First-principles data

1. BiCuRuO5 (C2/c): r2SCAN+U formation energy -1.05 eV/atom
2. K₄CdV₅O₁₅Cl (P4): r2SCAN formation energy -2.45 eV/atom
3. Na₆OSe₂ (P3̄m1): r2SCAN formation energy -1.25 eV/atom
4. CaFe₄(PO₄)₄ (P1̄): r2SCAN+U formation energy -2.31 eV/atom
5. Cd3CoCl8 (R-3m): r2SCAN+U+rVV10 formation energy -1.27 eV/atom
6. Sc₆NiCu₅ intermetallic (Cmmm): r2SCAN formation energy -0.30 eV/atom
7. Ti₃Fe₈Ga intermetallic (R3m): r2SCAN formation energy -0.18 eV/atom
8. TiCo₄Pt intermetallic (F4̄3m): r2SCAN formation energy -0.28 eV/atom
9. Na₂MgMn₂O₆ (sodium magnesium manganese oxide) (R3̄): r2SCAN+U formation energy -2.15 eV/atom
10. Na₄Y₃InO₈ (sodium yttrium indium oxide) (R3̄m): r2SCAN formation energy -2.73 eV/atom
11. Cs4Sr3Br10 (I4/mmm): r2SCAN+rVV10 formation energy -2.23 eV/atom
12. Rb₂NaZn₂F₇ (rubidium sodium zinc fluoride) (I4/mmm): r2SCAN formation energy -2.79 eV/atom